Calculated properties

Within r2SCAN+rVV10, the layered Ruddlesden-Popper perovskite Sr2TiO4 ((001) film clamped to the lattice of SrMoO3, space group Fmm2) (remark: not checked against measurements) is found to have an effective number of neighbours coordinating titanium of 6, a largest Ti displacement magnitude u_max from ideal positions of 0.04 Å and a largest O displacement magnitude u_max from ideal positions of 0.04 Å.
monoclinic (P21/c) Hf0.5Zr0.5O2 with Y on 12.5% of the cation sites, Ti on 6.25% of the cation sites and compensating vacancies on 3.12% of the O sites (stress-free, one quasi-random Hf13Zr13Y4Ti2O62 cell) was studied in r2SCAN+rVV10, where its effective number of nearest neighbors of Ti equals 5.3, its average bond distance of Ti to its bonded neighbors equals 1.955 Å, its effective number of nearest neighbors of O equals 3.3 and its average bond distance of O to its bonded neighbors equals 2.124 Å.
antipolar orthorhombic Hf0.5Zr0.5O2 (Pbca) with 6.25 cat.% Y, 3.12 cat.% Ti and charge-compensating oxygen vacancies (1.56% of O sites) (zero stress, one Zr15Hf14Y2TiO63 special quasirandom structure (SQS)) was studied in r2SCAN+rVV10, where its effective number of nearest neighbors of Ti equals 5.5, its average bond distance of Ti to its bonded neighbors equals 1.967 Å, its effective number of nearest neighbors of O equals 3.4 and its average bond distance of O to its bonded neighbors equals 2.133 Å.
Ge- and Ti-codoped o-Hf0.5Zr0.5O2 (Pca2₁), Ge at 6.25% and Ti at 6.25% of the cation sublattice (zero stress, one Hf14Zr14Ge2Ti2O64 special quasirandom structure (SQS)) was studied in r2SCAN+rVV10, where its effective number of nearest neighbors of Ti equals 5.7, its average bond distance of Ti to its bonded neighbors equals 1.993 Å, its effective number of nearest neighbors of O equals 3.2 and its average bond distance of O to its bonded neighbors equals 2.097 Å.
Within r2SCAN+rVV10, anatase TiO2 with 1 In for Ti and 1 Cl for O in 8 formula units (lowest arrangement found, stress-free, space group P1) (remark: not checked against measurements; functionals give different forms of the anatase cell) is found to have an effective number of neighbours coordinating titanium of 4.9, a largest Ti displacement magnitude u_max from ideal positions of 0.45 Å, a largest Cl displacement magnitude u_max from ideal positions of 0.34 Å and a largest O displacement magnitude u_max from ideal positions of 0.39 Å.
Within r2SCAN+rVV10, (Mg, Ti) co-doped layered hexagonal Al0.67Sc0.33N with 2.08% Mg and 2.08% Ti on the cation sites, layers held flat (zero stress, one Al30Sc16TiMgN48 special quasirandom structure (SQS)) is found to have an effective number of nearest neighbors of Ti of 4.8, an average bond distance of Ti to its bonded neighbors of 1.999 Å, an effective number of nearest neighbors of N of 4.6 and an average bond distance of N to its bonded neighbors of 2.018 Å.
Within r2SCAN+rVV10, perovskite SrTiO3 with 1 Hf for Ti in 8 formula units (stress-free, space group R3) (remark: not checked against measurements) is found to have an effective number of neighbours coordinating titanium of 5.8, a largest Ti displacement magnitude u_max from ideal positions of 0.12 Å, an average length of the bonds to hafnium of 2.045 Å, a shortest Hf–X bond (X = any bonded atom) of 2.035 Å, an effective number of neighbours coordinating hafnium of 6 and a largest Hf displacement magnitude u_max from ideal positions of 0.03 Å.
HfO2 with the monoclinic P21/c structure and 6.25% cationic substitution by Ti (on a (001) polar-phase template at 0% epitaxial strain, in its own energetically favored orientation, one Hf30Ti2O64 quasirandom configuration) was studied in r2SCAN+rVV10, where its effective number of nearest neighbors of Ti equals 5.9, its average bond distance of Ti to its bonded neighbors equals 2.016 Å, its effective number of nearest neighbors of Hf equals 6.8, its average bond distance of Hf to its bonded neighbors equals 2.124 Å, its effective number of nearest neighbors of O equals 3.4 and its average bond distance of O to its bonded neighbors equals 2.117 Å.
Within r2SCAN+rVV10, antipolar orthorhombic Pbca Hf0.5Zr0.5O2 with a titanium cation fraction of 6.25% (zero stress, one Hf15Zr15Ti2O64 special quasirandom structure (SQS)) is found to have an effective number of nearest neighbors of Ti of 6.4, an average bond distance of Ti to its bonded neighbors of 2.043 Å, an effective number of nearest neighbors of Hf of 6.9, an average bond distance of Hf to its bonded neighbors of 2.133 Å, an effective number of nearest neighbors of Zr of 6.8 and an average bond distance of Zr to its bonded neighbors of 2.145 Å.
Ruddlesden-Popper Ba3Ti2O7 ((001) film at +2% biaxial strain, space group Fmm2) was studied in r2SCAN+rVV10 (remark: not checked against measurements), where its effective number of neighbours coordinating titanium equals 5, its largest Ti displacement magnitude u_max from ideal positions equals 0.20 Å and its largest O displacement magnitude u_max from ideal positions equals 0.09 Å.
antipolar orthorhombic Pbca Hf0.5Zr0.5O2 with a titanium cation fraction of 6.25% (on a (111) polar-phase template at 0% epitaxial strain, in its own energetically favored orientation, one Hf15Zr15Ti2O64 quasirandom configuration) was studied in r2SCAN+rVV10, where its effective number of nearest neighbors of Ti equals 6.4, its average bond distance of Ti to its bonded neighbors equals 2.045 Å, its effective number of nearest neighbors of Hf equals 6.9, its average bond distance of Hf to its bonded neighbors equals 2.136 Å, its effective number of nearest neighbors of Zr equals 6.8 and its average bond distance of Zr to its bonded neighbors equals 2.148 Å.
Within r2SCAN+rVV10, the anatase polymorph of TiO2 doped substitutionally with 2 La (for Ti) and interstitially with 2 Li per 8 formula units (space group P-1, lowest-energy configuration sampled, fully relaxed at zero pressure) (remark: not checked against measurements; the anatase cell is partly reconstructed) is found to have an effective number of neighbours coordinating titanium of 5.2, a largest Ti displacement magnitude u_max from ideal positions of 0.96 Å, a largest O displacement magnitude u_max from ideal positions of 1.27 Å, an average length of the bonds to lithium of 1.921 Å, a shortest Li–X bond (X = any bonded atom) of 1.900 Å and an effective number of neighbours coordinating lithium of 5.
Within r2SCAN+rVV10, gallium-doped TiO2 anatase (2 Ga in place of titanium and 1 vacant oxygen site in 8 formula units) (space group C2/m, lowest-energy configuration sampled, fully relaxed at zero pressure) (remark: not checked against measurements; the anatase cell is probably only metastable) is found to have an effective number of neighbours coordinating titanium of 5.4, a largest Ti displacement magnitude u_max from ideal positions of 0.35 Å and a largest O displacement magnitude u_max from ideal positions of 1.24 Å.
rutile TiO2 with 1 Al_Ti and 1 H_i per 8-f.u. cell (most stable configuration found, (110)-oriented film, -2% in-plane biaxial strain, P1 symmetry) was studied in r2SCAN+rVV10 (remark: not checked against measurements), where its effective number of neighbours coordinating titanium equals 5.6, its largest Ti displacement magnitude u_max from ideal positions equals 0.26 Å, its largest O displacement magnitude u_max from ideal positions equals 0.23 Å, its average length of the bonds to hydrogen equals 0.983 Å, its shortest H–X bond (X = any bonded atom) equals 0.983 Å and its effective number of neighbours coordinating hydrogen equals 1.
Al-doped rutile TiO2 with 2 Al replacing Ti and 1 O vacancy per 16 formula units ((101) film with in-plane lattice fixed to IrO2, most favorable arrangement found, space group Cm, No. 8) was studied in r2SCAN+rVV10 (remark: not checked against measurements; the rutile cell can't hold a distortion that may lower it; functionals give different space groups; for one orientation of the dopants), where its effective number of neighbours coordinating titanium equals 5.6, its largest Ti displacement magnitude u_max from ideal positions equals 0.39 Å and its largest O displacement magnitude u_max from ideal positions equals 0.19 Å.
tetragonal (P42/nmc) Hf0.5Zr0.5O2 with Gd on 6.25% of the cation sites, Ti on 3.12% of the cation sites and compensating vacancies on 1.56% of the O sites (stress-free, one quasi-random Zr15Hf14Gd2TiO63 cell) was studied in r2SCAN+rVV10, where its effective number of nearest neighbors of Ti equals 4.2, its average bond distance of Ti to its bonded neighbors equals 1.882 Å, its effective number of nearest neighbors of O equals 3.3 and its average bond distance of O to its bonded neighbors equals 2.145 Å.
Within r2SCAN+rVV10, Dy-doped rutile TiO2 with 2 Dy replacing Ti and 1 O vacancy per 12 formula units (most favorable arrangement found, P1 symmetry, no external stress) (remark: not checked against measurements; the rutile cell is partly reconstructed; the rutile cell can't hold a distortion that may lower it) is found to have an effective number of neighbours coordinating titanium of 5.1, a largest Ti displacement magnitude u_max from ideal positions of 0.43 Å and a largest O displacement magnitude u_max from ideal positions of 0.40 Å.
the perovskite phase of SrTiO3 (stress-free, space group Cc) was studied in r2SCAN+rVV10 (remark: not checked against measurements; its symmetry isn't settled), where its effective number of neighbours coordinating titanium equals 5.9, its largest Ti displacement magnitude u_max from ideal positions equals 0.06 Å and its largest O displacement magnitude u_max from ideal positions equals 0.13 Å.
Within r2SCAN+rVV10, the 8-formula-unit perovskite SrTiO3 cell containing 1 Sc and 1 Nb in place of Ti atoms (most favorable arrangement found, P1 symmetry, no external stress) (remark: not checked against measurements; functionals give different space groups) is found to have an effective number of neighbours coordinating titanium of 5.8, a largest Ti displacement magnitude u_max from ideal positions of 0.11 Å, an average length of the bonds to niobium of 1.972 Å, a shortest Nb–X bond (X = any bonded atom) of 1.928 Å, an effective number of neighbours coordinating niobium of 6 and a largest Nb displacement magnitude u_max from ideal positions of 0.03 Å.
the perovskite phase of BaTiO3 (P4mm phase under (001) epitaxial strain to match SrVO3) was studied in r2SCAN+rVV10 (remark: not checked against measurements), where its effective number of neighbours coordinating titanium equals 4.9, its largest Ti displacement magnitude u_max from ideal positions equals 0.32 Å and its largest O displacement magnitude u_max from ideal positions equals 0.07 Å.
Hf0.5Zr0.5O2 with the monoclinic P21/c structure and 12.5% cationic substitution by Ti (zero stress, one Hf14Zr14Ti4O64 special quasirandom structure (SQS)) was studied in r2SCAN+rVV10, where its effective number of nearest neighbors of Ti equals 6.0, its average bond distance of Ti to its bonded neighbors equals 2.017 Å, its effective number of nearest neighbors of Hf equals 6.8, its average bond distance of Hf to its bonded neighbors equals 2.124 Å, its effective number of nearest neighbors of Zr equals 6.7 and its average bond distance of Zr to its bonded neighbors equals 2.134 Å.
Within r2SCAN+rVV10, tetragonal (P42/nmc) ZrO2 with Ti on 12.5% of the cation sites (clamped to the polar phase's (111) plane at +2% biaxial strain, in its own lowest orientation, one quasi-random Zr28Ti4O64 cell) (remark: the tetragonal cell is distorted, and is tetragonal only on average) is found to have an effective number of nearest neighbors of Ti of 4.9, an average bond distance of Ti to its bonded neighbors of 1.928 Å, an effective number of nearest neighbors of Zr of 6.2, an average bond distance of Zr to its bonded neighbors of 2.132 Å, an effective number of nearest neighbors of O of 3.0 and an average bond distance of O to its bonded neighbors of 2.098 Å.
perovskite BaTiO3 with 5 Sn for Ti in 8 formula units (one quasi-random cell, stress-free, space group Amm2) was studied in r2SCAN+rVV10 (remark: not checked against measurements), where its effective number of neighbours coordinating titanium equals 5.1, its largest Ti displacement magnitude u_max from ideal positions equals 0.18 Å, its average length of the bonds to tin equals 2.058 Å, its shortest Sn–X bond (X = any bonded atom) equals 2.020 Å, its effective number of neighbours coordinating tin equals 6 and its largest Sn displacement magnitude u_max from ideal positions equals 0.03 Å.
Within r2SCAN+rVV10, perovskite CaTiO3 ((001) film clamped to the lattice of SrMoO3, space group Pmn21) (remark: not checked against measurements) is found to have an effective number of neighbours coordinating titanium of 4.9, a largest Ti displacement magnitude u_max from ideal positions of 0.22 Å and a largest O displacement magnitude u_max from ideal positions of 0.47 Å.
rock salt Al0.67Sc0.33N with Mg on 8.33% of the cation sites and Ti on 8.33% of the cation sites (stress-free, one quasi-random Al24Sc16Ti4Mg4N48 cell) was studied in r2SCAN+rVV10, where its effective number of nearest neighbors of Ti equals 5.8, its average bond distance of Ti to its bonded neighbors equals 2.077 Å, its effective number of nearest neighbors of N equals 5.7 and its average bond distance of N to its bonded neighbors equals 2.110 Å.
the 8-formula-unit perovskite BaTiO3 cell containing 1 Ca in place of Ti and 1 vacant O site (most favorable arrangement found, P1 symmetry, no external stress) was studied in r2SCAN+rVV10 (remark: not checked against measurements; a lower form of the perovskite cell exists; functionals give different space groups), where its effective number of neighbours coordinating titanium equals 4.6, its largest Ti displacement magnitude u_max from ideal positions equals 0.30 Å, its average length of the bonds to calcium equals 2.289 Å, its shortest Ca–X bond (X = any bonded atom) equals 2.246 Å, its effective number of neighbours coordinating calcium equals 5.9 and its largest Ca displacement magnitude u_max from ideal positions equals 0.06 Å.
Within r2SCAN+rVV10, ZrO2 with the monoclinic P21/c structure and 9.38% cationic substitution by Ti (zero stress, one Zr29Ti3O64 special quasirandom structure (SQS)) is found to have an effective number of nearest neighbors of Ti of 5.7, an average bond distance of Ti to its bonded neighbors of 2.005 Å, an effective number of nearest neighbors of Zr of 6.7, an average bond distance of Zr to its bonded neighbors of 2.138 Å, an effective number of nearest neighbors of O of 3.4 and an average bond distance of O to its bonded neighbors of 2.126 Å.
ZrO2 with the monoclinic P21/c structure and 6.25% cationic substitution by Ti (on a (111) polar-phase template at +2% epitaxial strain, in its own energetically favored orientation, one Zr30Ti2O64 quasirandom configuration) was studied in r2SCAN+rVV10, where its effective number of nearest neighbors of Ti equals 6.1, its average bond distance of Ti to its bonded neighbors equals 2.025 Å, its effective number of nearest neighbors of Zr equals 6.7, its average bond distance of Zr to its bonded neighbors equals 2.138 Å, its effective number of nearest neighbors of O equals 3.4 and its average bond distance of O to its bonded neighbors equals 2.127 Å.
defective BaTiO3 in the perovskite structure with 2 H_int and 1 barium vacancy per 8-formula-unit cell (most favorable arrangement found, P1 symmetry, no external stress) was studied in r2SCAN+rVV10 (remark: not checked against measurements), where its effective number of neighbours coordinating titanium equals 4.9, its largest Ti displacement magnitude u_max from ideal positions equals 0.27 Å, its largest O displacement magnitude u_max from ideal positions equals 0.22 Å, its average length of the bonds to hydrogen equals 0.970 Å, its shortest H–X bond (X = any bonded atom) equals 0.970 Å and its effective number of neighbours coordinating hydrogen equals 1.
Within r2SCAN+rVV10, monoclinic (P21/c) HfO2 with Ti on 3.12% of the cation sites (stress-free, one quasi-random Hf31TiO64 cell) is found to have an effective number of nearest neighbors of Ti of 5.9, an average bond distance of Ti to its bonded neighbors of 2.017 Å, an effective number of nearest neighbors of Hf of 6.7, an average bond distance of Hf to its bonded neighbors of 2.125 Å, an effective number of nearest neighbors of O of 3.4 and an average bond distance of O to its bonded neighbors of 2.122 Å.
Within r2SCAN+rVV10, Mg-doped rutile TiO2 with 1 Mg replacing Ti and 1 O vacancy per 8 formula units ((110) film with in-plane lattice fixed to IrO2, most favorable arrangement found, space group Cm, No. 8) (remark: not checked against measurements; for one orientation of the dopants) is found to have an effective number of neighbours coordinating titanium of 5.1, a largest Ti displacement magnitude u_max from ideal positions of 0.41 Å and a largest O displacement magnitude u_max from ideal positions of 0.22 Å.
Ti-doped polar orthorhombic ZrO2 (Pca2₁) with Ti on 25% of cation sites (zero stress, one Zr24Ti8O64 special quasirandom structure (SQS)) was studied in r2SCAN+rVV10, where its effective number of nearest neighbors of Ti equals 5.3, its average bond distance of Ti to its bonded neighbors equals 1.963 Å, its effective number of nearest neighbors of Zr equals 6.3, its average bond distance of Zr to its bonded neighbors equals 2.123 Å, its effective number of nearest neighbors of O equals 3.0 and its average bond distance of O to its bonded neighbors equals 2.076 Å.